crystal  space group  system  theory  remark  result  expt.
L10 FeNi  -  (110) slab, 8.7 Å film  LDA  -  magnetic moment 1.62 μB per atom  -
CdAg3  P63/mmc, #194  -  r²SCAN  doubtful  average DOS within approximately ±0.4 eV of the Fermi level 0.340 states/eV per atom  -
PbCdO2  P21/m, #11  (010) slab, 6.0 Å film  PBEsol  -  mean distance to the closest neighbouring atom 2.072 Å; height difference between the highest and lowest nuclei in the film 4.146 Å; shortest interatomic distance d_min 1.968 Å  -
ordered Zn0.5Cd0.5Te  R3m, #160  neutral V_Te center (next to 3 Cd and 1 Zn), 28-atom cell  PBE  -  average displacement of first-nearest-neighbor atoms away from the defect site -0.386 Å; largest displacement magnitude among host-lattice atoms 0.775 Å  -
NiAs-type nickel bismuthide  -  (10-10) slab, 10.9 Å film  PBE  -  average DOS within approximately ±0.2 eV of the Fermi level 0.736 states/eV per atom  -
V2CoSe4  C2/m, #12  (010) slab, 8.3 Å film  PBEsol  -  E_surf 0.90 J m⁻²  -
HfZr3CN3  R3m  neutral Zr vacancy (site 2 of 3), 32-atom cell, from the pure elements  PBE  -  ΔEf 4.82 eV  -
praseodymium (Pr)  P63/mmc, #194  (0001) slab, 5.6 Å film  PBEsol  -  E_vac − EF 3.46 eV  Pr (hexagonal, P63/mmc): work function = 2.7 eV (photoelectric)